Calculated properties

Q: What does transition-state theory on r2SCAN+rVV10 give for RuO4 adsorbed on a full inhibitor layer of 1-hexyne (bound by BuCCH → C6H9* + ½ H2; 5.6 per nm²) on pristine (100) surface of TiN (1.78 nm² cell, gas at 10 Pa) (remark: not checked against measurements; it binds more strongly between the inhibitors; its electronic state is in doubt; the adsorbed precursor is ionized, so this holds only at about one per cell; with estimated vibrations)?
A: The log10 of the equilibrium fractional coverage by the intact molecule, ignoring reactions (250 °C) is -4.4.

Q: What does transition-state theory on optB88-vdW//r2SCAN+rVV10 give for tricarbonyl(trimethylenemethane)ruthenium adsorbed on a full inhibitor layer of CF3C2H4SH (bound by CF3C2H4SH → C3H4SF3* + ½ H2; 5.7 per nm²) on bare Ru(0001) (1.57 nm² cell, gas at 10 Pa) (remark: not checked against measurements; with estimated vibrations)?
A: The log10 of the equilibrium fractional coverage by the intact molecule, ignoring reactions (250 °C) is -10.7.

Q: What does transition-state theory on rev-vdW-DF2//r2SCAN+rVV10 give for bis(ethylcyclopentadienyl)ruthenium adsorbed on a full inhibitor layer of aniline (bound by aniline + OH* → C6H6N* + H2O; 3.3 per nm²) on hydroxylated hexagonal La₂O₃(0001) slab with a surface OH concentration of 10.0 nm⁻² (1.20 nm² cell, gas at 10 Pa) (remark: not checked against measurements; the slab has a lower form; the surface has many forms, and lower ones may exist; with estimated vibrations)?
A: The log10 of the equilibrium fractional coverage by the intact molecule, ignoring reactions (250 °C) is -8.5.

Task: estimate the transition-state theory on r2SCAN+rVV10 result for MoF6 adsorbed on bare a-HfO₂ (1.19 nm² cell, gas at 10 Pa) (remark: a lower, reacted state exists; includes a rearrangement of the surface; one patch of a glass that a learned potential made).
Answer: log10 of the equilibrium fractional coverage by the intact molecule, ignoring reactions (250 °C) 0.0

Q: What does transition-state theory on rev-vdW-DF2//r2SCAN+rVV10 give for tetrakis(dimethylamido)hafnium adsorbed on a full inhibitor layer of butanethiol (bound by BuSH → C4H9S* + ½ H2; 5.3 per nm²), less one molecule per cell, on (110) face of tungsten with a half monolayer of atomic oxygen adsorbed in threefold hollow positions (2×1 periodicity) (1.70 nm² cell, gas at 10 Pa) (remark: not checked against measurements; the reference layer relaxed to a lower form; with estimated vibrations)?
A: The log10 of the equilibrium fractional coverage by the intact molecule, ignoring reactions (250 °C) is -11.0.

Q: What does transition-state theory on r2SCAN+rVV10 give for tetrakis(ethylmethylamido)hafnium adsorbed on non-crystalline SiO₂ with an areal fluorine density of 4.1 atoms nm⁻² (1.45 nm² cell, gas at 10 Pa) (remark: not checked against measurements; one patch of a glass that a learned potential made; the slab has a lower form)?
A: The log10 of the equilibrium fractional coverage by the intact molecule, ignoring reactions (250 °C) is -7.2.

Task: estimate the transition-state theory on optB88-vdW//r2SCAN+rVV10 result for (cyclopentadienyl)trimethoxohafnium adsorbed on a full inhibitor layer of acetic acid (bound by AcOH → C2H3O2* + ½ H2; 6.7 per nm²) on clean Cu(111) surface (1.48 nm² cell, gas at 10 Pa) (remark: not checked against measurements; with estimated vibrations).
Answer: log10 of the equilibrium fractional coverage by the intact molecule, ignoring reactions (250 °C) -9.4

Task: estimate the transition-state theory on rev-vdW-DF2//r2SCAN+rVV10 result for HfCl4 adsorbed on a full inhibitor layer of aniline (bound by aniline → C6H6N* + H*; 1.7 per nm²) on pristine (110) surface of RuO₂ (1.18 nm² cell, gas at 10 Pa) (remark: not checked against measurements; its electronic state is in doubt; r2SCAN+rVV10's magnetism here may be an artefact; with estimated vibrations).
Answer: log10 of the equilibrium fractional coverage by the intact molecule, ignoring reactions (250 °C) 0.0

Task: estimate the transition-state theory on HSE06-D3(BJ)//r2SCAN+rVV10 result for H2O adsorbed on a full inhibitor layer of butanoic acid (bound by nPrCOOH + NH2* → C4H7O2* + NH3; 4.3 per nm²) on a-Si₃N₄ with 4.3 NH₂/nm² and 4.3 NH/nm² (1.16 nm² cell, gas at 10 Pa) (remark: r2SCAN+rVV10 missed its lab check on layers' densities and losses; one patch of a glass that a learned potential made; the slab has a lower form).
Answer: log10 of the equilibrium fractional coverage by the intact molecule, ignoring reactions (250 °C) -6.0

Task: estimate the transition-state theory on HSE06-D3(BJ)//r2SCAN+rVV10 result for trimethoxy(propyl)silane adsorbed on wz-CoO(0001) with 5.7 bridging OH nm⁻², as a model of the native oxide on cobalt (1.40 nm² cell, gas at 10 Pa) (remark: not checked against measurements; includes a rearrangement of the surface).
Answer: log10 of the equilibrium fractional coverage by the intact molecule, ignoring reactions (250 °C) -5.1

Task: estimate the transition-state theory on optB88-vdW//r2SCAN+rVV10 result for H2 adsorbed on amorphous Ta2O5 with 4.7 OH per nm², carrying the product of O-H* + Ru(acac)3 → O-Ru(acac)2* + Hacac (1.27 nm² cell, gas at 10 Pa) (remark: not checked against measurements; a structure isn't fully relaxed; one patch of a glass that a learned potential made; the slab has a lower form).
Answer: log10 of the equilibrium fractional coverage by the intact molecule, ignoring reactions (250 °C) -5.0

Q: What does transition-state theory on optB88-vdW//r2SCAN+rVV10 give for H2 adsorbed on a full inhibitor layer of trimethylamine (bound by NMe3 → C3H8N* + ½ H2; 3.3 per nm²) on clean Mo(110) surface (1.54 nm² cell, gas at 10 Pa) (remark: r2SCAN+rVV10 missed its lab check on layers' densities and losses)?
A: The log10 of the equilibrium fractional coverage by the intact molecule, ignoring reactions (250 °C) is -7.3.

Task: estimate the transition-state theory on rev-vdW-DF2//r2SCAN+rVV10 result for tris(acetylacetonato)ruthenium adsorbed on pristine cubic TaN(100), distorted (1.54 nm² cell, gas at 10 Pa) (remark: not checked against measurements; a structure isn't fully relaxed; crowded by its periodic images; its electronic state is in doubt; the adsorbed molecule has a nearly broken bond; the ideal slab's distortion is peculiar to this cell).
Answer: log10 of the equilibrium fractional coverage by the intact molecule, ignoring reactions (250 °C) 0.0